First-principles data

[HSE06] scandium rhodium platinum boride (ScRh₂PtB) [P4/mmm]: formation energy per atom = -1.0 eV/atom
[rSCAN] Hf₄SiC₂S [P-6m2]: volume per atom = 15 Å³/atom
[PBEsol] NaBaHgBi [F-43m] (remark: doubtful): static dielectric constant κ = 39
[HSE06] intermetallic Pd₂Ni₄ZnCd₅ [I4/mmm], at 4.5 GPa: N(E) within ~0.4 eV of EF = 0.272 states/eV per atom
[r2SCAN] B₄NP₂As [Cm] (remark: doubtful): static dielectric constant κ = 20
[r2SCAN+D3(BJ)-ATM] K₂OsO₂BrCl₃ [Fmm2]: volume per atom = 24 Å³/atom
[PBEsol] zirconium silicide (ZrSi₂) [P6₄22], on the lattice of TaSi2: N(E) within ~0.2 eV of EF = 0.433 states/eV per atom
[LDA] tantalum niobium silicide (TaNbSi) [Fmmm]: volume per atom = 16 Å³/atom
[HSE06] intermetallic FeIn₃ [P4₂/mnm] (remark: doubtful: a missing or small moment may come from starting with too little spin, or none): lowest optical phonon frequency at Γ (imaginary shown as negative) = 49.10 cm^-1
[MS-PBEl] intermetallic Ti₄NbWAl₆ [C2/m]: formation energy per atom = -0.3 eV/atom
[HISS] Ga₃AlN₃Sb [R3m]: computed band gap Eg = 0.0 eV
[r2SCAN] CuAu-ordered GaAlAs₂, at 4 GPa (remark: without LO-TO splitting): top zone-centre optical mode = 395 cm^-1